Simulation summary

When an O atom (bonded to 1 In and 3 Zn at 1.89 to 2.21 Å) in amorphous InZnO_x (In/Zn = 1/1) (defect-free, quenched sample 5) is calculated with r2SCAN with semicore states (remark: such values missed their lab check; a learned potential made the glass), the quadrupole coupling C_Q of ¹⁷O is 2.37 MHz.
When an O atom (bonded to 1 Ga and 2 Zn; 2.35 Å from the defect) at interstitial H (charge -1; as a hydroxyl; nearest metals Zn at 2.3 Å, Zn at 2.4 Å, Zn at 2.4 Å, Zn at 2.7 Å and Ga at 2.9 Å) in amorphous Ga-Zn oxide (Ga:Zn = 1:2) is calculated with HSE06 on r2SCAN geometries (remark: such values missed their lab check; a learned potential made the glass; it may ionize in a larger cell; metals trap two of the electrons, and in HSE06 such forms are almost never as stable as charge +1; includes a lasting rearrangement of the glass), the quadrupole coupling C_Q of ¹⁷O is 5.47 MHz.
When an O atom (bonded to 4 Zn; 2.59 Å from the defect) at an O vacancy holding one H (charge +1; as H on metal; the missing O was bonded to 4 Zn; nearest metals Zn at 1.9 Å, Zn at 2.0 Å, Zn at 2.2 Å, Zn at 2.3 Å and Zn at 2.7 Å) in amorphous In-Zn oxide (In:Zn = 1:5) is calculated with HSE06 on r2SCAN geometries (remark: such values missed their lab check; a learned potential made the glass), the quadrupole coupling C_Q of ¹⁷O is -2.98 MHz.
When an O atom (bonded to 2 In and 2 Zn; 3.09 Å from the defect) at an O vacancy (charge +2; the missing O was bonded to 1 In and 3 Zn; nearest metals Zn at 1.9 Å, Zn at 2.1 Å, In at 2.5 Å, Zn at 2.6 Å and Zn at 3.1 Å) in amorphous In-Ga-Zn-O (In:Ga:Zn = 2:1:3) is calculated with DFT (r2SCAN) (remark: such values missed their lab check; a learned potential made the glass), the quadrupole coupling C_Q of ¹⁷O is -1.59 MHz and the field-gradient asymmetry η is 0.77.